DFT results

crystal, space group, method, result
CsMnGeTe4, "I222, orthorhombic", GGA-PBE, largest atomic magnetic moment 3.57 Bohr magnetons; net magnetization 0.00 T; energy by which FM order is favored over the best competing order -65 meV per magnetic atom
Co3(BO3)2, Pnnm, r2SCAN+U, theoretical minimum direct band gap 3.22 eV